compound & symmetry & case & method & remark & result \\
\hline
Ni2PdIn2 & P3m1 & on the lattice of Ni2CuIn2 & r2SCAN+rVV10 & - & electronic DOS in a window of about ±0.2 eV centered on the Fermi energy 0.516 states/eV per atom \\
La$_4$Bi$_3$Te & #13 & - & HISS & - & average volume per atom 35.9 Å³ per atom \\
Eu$_3$SnZnTe$_5$ & #160 & biaxial ε$_∥$ = +3%, (0001) plane & GGA-PBEsol & - & lattice constant a 4.531 angstrom; cell length c 52.75 angstrom; density 6.788 g/cm³; ⟨d$_{NN}$⟩ 3.128 angstrom; smallest first-neighbour distance of zinc 2.970 angstrom; maximum distance from Zn to its first-shell neighbors 3.003 angstrom \\
K$_5$AuAs$_2$ & #166 & - & r²SCAN & - & isotropic shear modulus μ (Hill approximation) 8.53 GPa; VRH Young's modulus 22.58 GPa; elastic constant C$_{11}$ 37.99 GPa; elastic constant C$_{12}$ 18.21 GPa; elastic constant C$_{13}$ 6.16 GPa \\
Fe$_3$Mn$_2$PdNi$_6$ & #25 & - & MACE-MPA-0 (machine-learned potential) & - & incompressibility 157 GPa \\
CdFeRh$_4$Al$_2$ & #123 & - & r2SCAN+rVV10 & - & average volume per atom 13.9 Å³ per atom \\
CuClI & #1 & P1 site ordering, fraction of unlike pairs = 62% & DFT-LDA & - & calculated bandgap energy 0.00 eV \\
hexagonal ZrRuAs & - & - & PET-OMat-S (machine-learned potential) & - & formation energy per atom -0.84 eV/atom \\
VMoPtNi & #47 & - & PBEsol+SOC & - & electronic DOS in a window of about ±0.2 eV centered on the Fermi energy 0.920 states/eV per atom \\
BaRh$_3$Ni$_2$ & #191 & - & GGA-PBEsol & - & average volume per atom 16.3 Å³ per atom \\
FeGaO4 & I41md & -1.6% biaxial strain in the (001) plane & HSE12s & - & magnetization M 0.00 Bohr magnetons per atom \\
MgIn$_2$SnO$_6$ & #164 & at the lattice parameters of MgGa$_2$SnO$_6$ & r2SCAN+D3(BJ) & - & median of the energy distribution of optical transitions 8.587 eV \\
BaCa3Au6Cu2 & R3m & - & r²SCAN & - & electronic DOS in a window of about ±0.4 eV centered on the Fermi energy 0.490 states/eV per atom \\
Rb$_3$CrS$_4$ & #217 & - & r²SCAN & doubtful: it includes the strain energy of another functional's geometry & formation energy per atom -1.12 eV/atom \\
Ag$_3$TlZrS$_4$ & #215 & biaxial ε$_∥$ = +0.5%, (001) plane & HSE & - & calculated smallest direct gap 3.464 eV; harmonic mean of the directional hole effective masses 0.815 m_0; strain-induced change in total energy 0.204 meV atom⁻¹; mean in-plane stress σ$_∥$ (positive = tensile) 0.289 GPa \\
Mg$_2$CdSnSe$_4$ & #25 & - & GGA-PBEsol & - & average volume per atom 22.5 Å³ per atom \\